DFT results

Q: What does PBE activation and segregation energies in a Korhonen-type stress, solute and void model give for Cu with 0.075% Zr, 200 nm grains and Σ5(310) boundaries?
A: The log10 of the time-to-failure (TTF) in h is 6.40.

Task: estimate the DFT (r2SCAN) result for Si: silicon with 2 C and 1 H added, and 2 Si removed, in charge state +1, structure f7a988.
Answer: E_rel (start = 0) -2.61 eV

Q: What does DFT (r2SCAN) give for orthorhombic Ca2DySi3 (calcium dysprosium silicide) (#63) (remark: 4f moments left out)?
A: The net spin moment is 0.00 μB/atom.

Task: estimate the DFT (r2SCAN) result for orthorhombic TbAcNi2Si4 (terbium actinium nickel silicide) (#38).
Answer: D_calc 7.19 g/cc, energy relative to competing phases 34 meV atom⁻¹ and N(EF) 0.38 per eV per atom

Q: What does DFT (r2SCAN) give for Li2MgSiO4 (P21/c)?
A: The net spin moment is 0.00 μB/atom.

Task: estimate the DFT (r2SCAN) result for hexagonal Y-Sc-Ni compound Y3Sc4Ni2 (#189) (remark: the magnetic order is undecided).
Answer: net spin moment 0.10 μB/atom

Q: What does r2SCAN give for diamond (C) containing 10^18.82 Be atoms/cm³, synthesized in 10^−1 bar of hydrogen at 1100 °C and subsequently heat-treated at 700 °C (remark: hydrogen from H2 or its compound with the anion, whichever gives it the lower chemical potential; an upper limit)?
A: The log10 of the compensating charge density in cm⁻³ is 12.

Task: estimate the r2SCAN+rVV10 result for orthorhombic KLiO (potassium lithium oxide) (#64).
Answer: D_calc 2.41 g/cc and atomization energy per atom 3.40 eV per atom

Task: estimate the DFT (r2SCAN) result for tetragonal Zr3AuO (zirconium gold oxide) (#123).
Answer: D_calc 9.33 g/cc, atomization energy per atom 6.07 eV per atom and N(EF) 0.615 per eV per atom

Q: What does r2SCAN+rVV10 give for orthorhombic Ag3PS4 (#31)?
A: The D_calc is 4.80 g/cc, the energy relative to competing phases is -16 meV atom⁻¹ and the atomization energy per atom is 3.42 eV per atom.

Q: What does rev-vdW-DF2 give for a (0001)-oriented CdI2-type PtO2 surface?
A: The IP is 7.15 eV.

Q: What does DFT (r2SCAN) give for NbCoP (Pnma)?
A: The computed energy gap is 0.00 eV.

Q: What does DFT (r2SCAN) give for a (210)-oriented orthorhombic Hf-Ir-Pt compound HfIrPt surface (#62)?
A: The γ_surf is 2.07 J/m2.

Q: What does the Bethe-Salpeter equation (on r2SCAN's bands, from HSE06's gap) give for sulvanite-type Cu3TaS4 (P-43m) (gap: HSE06)?
A: The energy of the lowest optically active exciton (with Eg from HSE06) is 3.13 eV.

Task: estimate the RPBE result for a (112)-oriented orthorhombic La-Rh-In compound LaRhIn2 surface (#63).
Answer: DFT (RPBE) adsorption energy for C* 3.34 eV, ΔE_CH3* (RPBE) 0.82 eV and relative adsorption energy Ead(C) − Ead(CH3) at the RPBE level 2.52 eV

Task: estimate the LDA result for a contact with 2 atomic layers of AlP sandwiched between Pt and GaAs(110).
Answer: electron barrier Φe 1.19 eV, decimal logarithm of the density of states at the middle of the band gap 13.57 per eV and cm² and work of separation 2.20 J/m2

Q: What does DFT (r2SCAN) give for a (01-12)-oriented rhombohedral Hf-V-Ir compound Hf2VIr3 surface (#166) (a different cut)?
A: The γ_surf is 2.49 J/m2.

Task: estimate the DFT (r2SCAN) result for the (103) surface of ThCr2Si2-type BaCo2As2 (I4/mmm) (no spin).
Answer: E_vac − EF 3.48 eV

Task: estimate the hybrid DFT (HSE06) result for BaSnF4 (P4/nmm).
Answer: computed minimum direct energy gap 4.51 eV

Q: What does DFT (r2SCAN) give for H at an interstitial site (H_i) in tetragonal LiBO2 (#122)?
A: The effective volume of one added hydrogen atom is 17.0 Å³ and the net cell magnetic moment change ΔM for one added H atom is 1 μB.

Q: What does PBEsol give for ZrO2: monoclinic ZrO2 with 2 Al and 1 Cl added, and 2 Zr removed, in charge state −1, structure 8a3fea?
A: The E_rel (start = 0) is -0.64 eV.

Task: estimate the evGW0 from PBE result for tetragonal Cs-Ca-Bi compound CsCaBi (#129).
Answer: smallest direct gap from eigenvalue self-consistent GW0 2.11 eV

Task: estimate the PBEsol result for GaN: GaN with 1 F, 1 N and 1 Si added, and 1 Ga removed, structure 418448.
Answer: E_rel (start = 0) -0.59 eV

Q: What does r2SCAN+rVV10 give for Na3YCl6 (C2)?
A: The enthalpy of formation is -2.36 eV per atom.

Task: estimate the r2SCAN+U result for orthorhombic NaMoSbO6 (#46).
Answer: mean atomic volume 15.2 Å³ per atom

Q: What does DFT (r2SCAN) give for hexagonal CuTiN2 (copper titanium nitride) (#194)?
A: The computed energy gap is 0.00 eV.

Task: estimate the DFT-PBEsol result for threefold F in HfO2, 4 nm on 1.22 nm of SiO2 with a dipole of +0.2 V.
Answer: SiO2-equivalent thickness 2.12 nm

Task: estimate the r2SCAN+rVV10 result for tetragonal Ta5Si2Sb (#140).
Answer: mean atomic volume 16.7 Å³ per atom

Task: estimate the HSE06+D3 result for Al4GeAs2I2 (C2221).
Answer: enthalpy of formation -0.41 eV per atom

Q: What does DFT (r2SCAN) give for tetragonal CsKTl2Cl4 (cesium potassium thallium chloride) (#107)?
A: The computed energy gap is 2.88 eV.

Q: What does r2SCAN+rVV10 give for rhombohedral Ag2IBr (#166)?
A: The net spin moment is 0.00 μB/atom.

Task: estimate the DFT (r2SCAN) result for rhombohedral CsAgSc2S4 (cesium silver scandium sulfide) (#160).
Answer: D_calc 4.08 g/cc and atomization energy per atom 4.61 eV per atom